When ordered Ba0.5Sr0.5Ga2Te4 (No. 21) is calculated with GLLB-SC, the electron band mass is 0.26 mₑ.
We ran vdW-DF2 on CdGa2GeO6 (No. 15) and found that its electron band mass is 0.27 mₑ.
When MgTl2Cl4 (No. 12) is calculated with HISS, the electron band mass is 0.91 mₑ.
We ran HSEsol on Be6Hg2Mg3ZnTe12 (No. 8) (remark: doubtful) and found that its electron band mass is 0.34 mₑ.